| Crystal | System | Method | Remark | net Rh loading per cycle at T = 100 °C [atoms/nm²] |
|---|---|---|---|---|
| thermal ALD of Rh on Rh(111) from RhF6, then NH3 | doses: 10 Pa for 2 s then 100 Pa for 10 s, with 5 s purges | a mean-field microkinetic model on rev-vdW-DF2 (worse than guessing on published processes) | this model missed its lab check; saturation is unsure, as dense layers rebuild the surface; no growth of Rh, with solid RhF3 favoured; that may be false, as this functional puts deposition too far uphill; the outcome rests on a by-product's vapour pressure, which is very unsure | 0.00 |